| crystal | symmetry | case | theory | remark | result |
|---|---|---|---|---|---|
| monoclinic HfO₂(1̄11) with hydroxyl coverages of 2.3 OH/nm² (terminal) and 2.3 OH/nm² (bridging) | - | reaction O-Hf(OMe)3* + H2O → O-Hf(OH)(OMe)2* + MeOH (co-reactant's ligand exchange; following O-H* + Hf(OMe)4 → O-Hf(OMe)3* + MeOH; the grafted Hf is bonded to two O of the surface), 1.31 nm² simulation cell | r²SCAN+rVV10 | - | H-O distance at the transition state (a bond that the reaction forms) 1.19 Å; Hf-O distance at the transition state (a bond that the reaction forms) 2.21 Å; O-H distance at the transition state (a bond that the reaction breaks) 1.22 Å; Hf-O distance at the transition state (a bond that the reaction breaks) 2.14 Å; lower bound on the transition state's imaginary frequency 816 cm-1 |
| the reaction CH2OH* → HCHO* + H* on Si-terminated tetragonal MoSi2(112) | - | - | r²SCAN+rVV10//rev-vdW-DF2 | the same calculation in rev-vdW-DF2 missed its lab check | activation barrier from the adsorbed reactant 0.98 eV |
| reaction Mo(CH2CHCH2)Cp(CO)2* → Mo(CH2CHCH2)(CO)2* + (Cp)* on Mo(110) precovered with 4.6 H per nm² | - | periodic surface cell of 1.75 square nanometres | r²SCAN+rVV10//rev-vdW-DF2 | the same calculation in rev-vdW-DF2 missed its lab check on clean surfaces' barriers; DFT didn't follow the whole path | energy of the transition state relative to the gas-phase reactant -3.73 eV |
| gaseous Zr(GeH3)Cl3 | - | name: trichloro(germyl)zirconium | ωB97X-D3(BJ) | - | zero-point energy 0.726 eV; lowest harmonic wavenumber 59 cm-1; highest harmonic wavenumber 2156 cm-1 |
| monoclinic P21/c ZrO₂ with 6.25% cation-site La doping and 1.56% of O sites vacant for charge compensation | - | epitaxially strained to the (001) plane of the polar phase at +2% biaxial strain, in its own lowest-energy orientation, single Zr₃₀La₂O₆₃ SQS | r²SCAN+rVV10 | not checked against measurements | mean static permittivity (at fixed strain) 20.7; static permittivity normal to the film (at fixed strain, with its long axis in the film's plane and its twofold axis in the film's plane) 23.6; mean optical permittivity 4.82; lowest principal static permittivity (at fixed strain) 17.7; middle principal static permittivity (at fixed strain) 21.0; highest principal static permittivity (at fixed strain) 23.6 |
| Si | - | substitutional gold impurity adjacent to the fluorine interstitial, q = +2 | DFT (r2SCAN) | such values missed their lab check; one k-point can split like atoms by about 0.3 eV; the frozen core may make Si's shifts 10 to 20% too large | initial-state Si 2p binding-energy shift from the perfect crystal (mean over 2 atoms 4.5 Å from the defect's centre) 0.55 eV |
| α-Al₂O₃ | R3̄c, #167 | oxygen-site fluorine adjacent to an oxygen vacancy defect, lowest-energy structure taken separately for each charge | hybrid DFT (HSE06) | not checked against measurements | relaxation volume (charge 0) 4.1 Å³ |
| quartz (SiO₂) | P3₂21, #154 | silicon-site gallium adjacent to the hydrogen interstitial, charge -1, spin 1/2, about C1 symmetry, nucleus: O with 2 Si at 1.61 to 1.62 Å, 3.27 Å from the atom with the most spin | r²SCAN on HSE06 geometries | this charge is never the stable one | quadrupole coupling eQVzz/h of ¹⁷O -5.14 MHz; net spin on the atom (in its Voronoi cell) 0.023 electrons |
| Al(C₂H₅)₃ on the Al/Rh-terminated (110) surface of RhAl | - | - | detailed balance with unit sticking on optB88-vdW//rev-vdW-DF2 | the same calculation in rev-vdW-DF2 missed its lab check on binding energies | log10 of the desorption rate constant in s⁻¹ (200 °C) 1.2; log10 of the desorption rate constant in s⁻¹ (300 °C) 4.3; log10 of the desorption rate constant in s⁻¹ (400 °C) 6.4 |
| bare W(110) | - | trimethylamine adsorbed, 1.13 nm² cell | transition-state theory on r²SCAN+rVV10 | - | Arrhenius activation energy of molecular desorption (250 °C) 1.32 eV; log10 of the prefactor of molecular desorption in s⁻¹ (250 °C) 17.0; log10 of the rate constant of molecular desorption in s⁻¹ (150 °C) 1.2; log10 of the rate constant of molecular desorption in s⁻¹ (250 °C) 4.3; log10 of the rate constant of molecular desorption in s⁻¹ (350 °C) 6.3; log10 of the rate constant of molecular desorption in s⁻¹ (450 °C) 7.7 |
| ZrO₂ (polar orthorhombic, Pca2_1) co-doped with La on 3.12% and Gd on 3.12% of cation sites, with charge-compensating vacancies on 1.56% of the O sublattice | - | fully relaxed Zr₃₀LaGdO₆₃ supercell, one special quasi-random structure | hybrid DFT (HSE06) | not checked against measurements | Hill bulk modulus 196 GPa; Hill shear modulus 99 GPa |
| CF2 adsorbed on Ir(111), with a quarter layer of O in fcc hollows (2×2) | - | coverage 0.98 per nm², reacted: split into CF (on Ir and O) and F (on Ir), 1 C-F bond opened | vdW-DF2 | not checked against measurements; other products may be lower | reactive adsorption energy from the gas (negative if exothermic) -2.88 eV |
| reaction Ti(Cp)* → Ti* + (Cp)* on Al-terminated Al3Ti(110) | - | - | RPBE//rev-vdW-DF2 | - | activation barrier from the adsorbed reactant 2.53 eV |
| amorphous In-Ga-Zn oxide (In:Ga:Zn = 5:1:3) | - | O atom (bonded to 2 In and 1 Zn; 3.02 Å from the defect) at an O vacancy holding two H (charge 0; as two H on metals; the missing O was bonded to 3 In and 1 Zn; nearest metals In at 1.9 Å, In at 2.5 Å, In at 2.5 Å, Zn at 2.6 Å and In at 3.6 Å) | DFT (r2SCAN) | not checked against measurements; a learned potential made the glass; with the core hole its sign may differ | initial-state O 1s binding-energy shift (relative to its element's mean in the defect-free film) -0.07 eV; initial-state O 1s binding-energy shift (relative to the same atom without the defect) 0.15 eV |
| unsupported (1̄11) nanosheet comprising 5 cationic layers of m-Hf₀.₅Zr₀.₅O₂ (P21/c) | - | cations ordered in alternating Hf and Zr planes, 4 H₂O per surface, in-plane cell area 44 Å² | r²SCAN+rVV10 | not checked against measurements; some molecules are loosely bound and turn easily; sensitive to the arrangement of H | mean bond length of O bound to 3 cations (at the face with the lower vacuum level) 2.13 Å; mean Bader charge of O bound to 3 cations (at the face with the lower vacuum level) -1.32 e; mean bond length of O bound to 4 cations (at the face with the lower vacuum level) 2.18 Å; mean Bader charge of O bound to 4 cations (at the face with the lower vacuum level) -1.35 e; mean bond length of OH bound to 1 cation (at the face with the lower vacuum level) 2.14 Å; mean Bader charge of OH bound to 1 cation (at the face with the lower vacuum level) -0.69 e |
| bare TiN(100) surface | - | reaction [C6H6N]* + HfCl4 → Cl* + [C6H6N]HfCl3 at a full inhibitor layer of aniline (bound by aniline → C6H6N* + ½ H2; 4.5 per nm²), 1.78 nm² periodic slab model | rev-vdW-DF2//r²SCAN+rVV10 | not checked against measurements; other bonds change too | reaction energy (from the separated reactants to the separated products) 1.25 eV |
| first transition state in the aqueous cleavage of the Si-O bond of Si(OSi(OH)3)(OH)2-OSi(OH)3 (a cluster model of SiO2) by HF2⁻ | - | 3 further explicit waters, etchant at 1 mol/L, associative path; at this point: Si-F forms and H transfer | ωB97M-V/SMD//B3LYP-D4 | - | Si-O Wiberg bond order (bond to the leaving group) 0.68; intrinsic atomic orbital charge on the central Si 1.91 e; intrinsic atomic orbital charge on the leaving O -1.02 e; Si-F Wiberg bond order (forming bond) 0.28 |
| D022 HfGa3 | I4/mmm | (001) top surface, current in that plane and perpendicular to [100], single crystal with fully diffuse surfaces | r²SCAN + a Boltzmann size-effect model | not checked against measurements; its bulk resistivity comes from a calculation that missed its lab check | thin-film resistivity at 295 K (5 nm thick) 21.3 μΩ cm; thin-film resistivity at 295 K (10 nm thick) 16.5 μΩ cm; thin-film resistivity at 295 K (20 nm thick) 13.8 μΩ cm |
| gaseous Fe(CO)2⁻ | - | doublet, anion of: dicarbonyliron | B2GP-PLYP-D3(BJ)//ωB97X-D3(BJ) | the quartet is spin-contaminated, so the true gap may differ much; a ground state's spin is unsure | electronic energy of the quartet relative to the doublet 0.12 eV |
| gas-phase reaction between BCl₃ and CH₃ yielding BCl₂ and CH₃Cl by abstraction | - | - | ωB97X-D3(BJ) | - | C-Cl distance (new bond in the second product) 1.77 Å; C-Cl Mayer bond order (new bond in the second product) 0.97; Hirshfeld charge on the C in the second product -0.08 e |
| adsorbate-free monoclinic ZrO₂(1̄11) | - | reaction SiMe3(NMe2) → SiMe3* + NMe2* (dissociative adsorption), 1.33 nm² simulation cell | r²SCAN+rVV10 | not checked against measurements | adsorption energy before reaction (negative if bound) -1.34 eV; reaction energy (from the separated reactants to the product) -0.98 eV; reaction energy (from the separated reactants to the product, at the best site found) -1.82 eV |
| bare NiAl(110) surface | - | surface Al atom (bonded to 6 Ni and 4 Al, and to B of the adsorbate; 0.1 Å above the adsorbate-free surface's top heavy atom) beside intact adsorbed BH3, at a coverage of 1.08/nm² | RPBE ΔSCF on r²SCAN+rVV10 geometries | its lab check passed, but had no case like this; its calibration, in a metal, may not carry over | core-level Al 2p3/2 binding energy (from the Fermi level, calibrated to one measured line) 72.67 eV |
| amorphous In-Ga-Zn oxide (In:Ga:Zn = 2:1:1) | - | Zn atom (bonded to 5 O; to 4 O without the defect; 2.67 Å from the defect) at interstitial H (charge -1; as H on metal; nearest metals Zn at 1.7 Å, In at 1.9 Å, In at 2.6 Å, Zn at 2.7 Å and In at 3.0 Å) | LAK on r²SCAN geometries | such values missed their lab check; a learned potential made the glass; usually not the lowest form at this charge | quadrupole coupling C_Q of ⁶⁷Zn -23.2 MHz |
| gaseous SnH2(C2H4)⁺ | - | doublet, cation of: (ethylene)dihydridotin | ωB97X-D3(BJ) | - | Sn-H distance (center to ligand) 1.697 Å; shortest Sn-C distance (center to ligand) 2.482 Å; longest Sn-C distance (center to ligand) 2.639 Å; C2H4-Sn-H angle 99 degrees; H-Sn-H angle 120 degrees |
| lone Cu atom on free-standing trigonal-prismatic (1H) monolayer MoS₂ with two O replacing the stacked S pair of one column | - | - | rev-vdW-DF2 on r²SCAN+rVV10 geometries | not checked against measurements | barrier to pass through the sheet from where it lands 3.94 eV |
| amorphous In-Ga-Zn oxide (In:Ga:Zn = 2:3:1) | - | O atom (bonded to 1 In and 2 Ga at 1.83 to 2.09 Å), defect-free, quenched sample 1 | DFT (r2SCAN) | such values missed their lab check; a learned potential made the glass | quadrupole coupling C_Q of ¹⁷O 4.51 MHz; field-gradient asymmetry η 0.69 |
| monoclinic Ga₂O₃ | - | oxygen-site phosphorus, charge +2, spin 1/2, on the O site with 3 Ga at a mean 1.91 Å, about C1 symmetry, nucleus: P with 1 O at 1.64 Å and 2 Ga at 2.24 to 2.38 Å, part of the defect and with the most spin | hybrid DFT (HSE06) | this charge is never the stable one; the isotropic part lacks core polarization | isotropic ³¹P hyperfine coupling a 177 MHz; axial ³¹P hyperfine coupling b (A∥ = a + 2b) 245 MHz |
| fcc Cu Σ3 (557̄)/(1̄1̄3) [11̄0] asymmetric tilt grain boundary | - | - | DFT (r2SCAN) | may depend on the cell's size | radius of the largest interstitial hole, to the nearest nucleus 1.92 Å |
| reaction Ir(EtCp)* + H* → Ir* + EtCpH* on Si-terminated IrSi(011) (axes b < a < c) | - | EtCpH: 1-ethylcyclopentadiene | optB88-vdW//rev-vdW-DF2 | the same calculation in rev-vdW-DF2 missed its lab check; the saddle is only one stage's, and another may be higher; a much lower path may exist; DFT didn't follow the whole path | activation barrier from the separately adsorbed reactants 2.40 eV |
| monoclinic HfO2(010) between TiN(001) electrodes | - | N atom (bonded to 5 Ti at 2.09 to 2.15 Å and 1 La at 2.84 Å; bonded to the added La; in the electrode's outer plane) at La on Hf's site (2.8 Å into the monoclinic HfO2(010) from the electrode's outer plane) in a stack | PBEsol ΔSCF on r²SCAN geometries | atoms' shifts narrowly missed their lab check; one small model of the interface; the stack has a lower, rebuilt form | core-level N 1s binding energy (from the Fermi level, calibrated to one measured line) 397.04 eV; core-level N 1s binding-energy shift (relative to the mean line inside the electrode without the defect) -0.23 eV; initial-state part of the N 1s shift (relative to the mean line inside the electrode without the defect) -0.19 eV; final-state (screening) part of the N 1s shift (relative to the mean line inside the electrode without the defect) -0.04 eV |
| amorphous Y₂O₃ film on amorphous SiO₂ | - | O atom (bonded to 1 Si at 1.65 Å and 3 Y at 2.22 to 2.62 Å; 1.0 Å into the amorphous Y2O3 from the interface) in a stack | HSE06 ΔSCF | atoms' shifts narrowly missed their lab check; one small model of the interface | core-level O 1s binding-energy shift (relative to the mean line inside the amorphous Y2O3) 1.50 eV |
| otherwise hydrogen-covered (0001̄) face of 4H-SiC with bilayer steps | - | reaction CH3* + H* → CH4(g) (recombinative desorption) at an atom of a step's edge and a top atom bonded to it (Si-CH3 and C-H), 2.62 nm² simulation cell | ωB97M-V//r²SCAN+rVV10 | not checked against measurements | reaction energy (to the separated products) 2.71 eV; reaction energy (to the adsorbed products, before desorption) 2.49 eV; desorption energy of the gaseous product 0.22 eV |